MoSTe [R3m] by PBE+D3(BJ) → electron effective mass m* 0.49 m_e
TaNbN2 [Pmm2], 4 + 4 superlattice by LDA → electron effective mass m* 0.50 m_e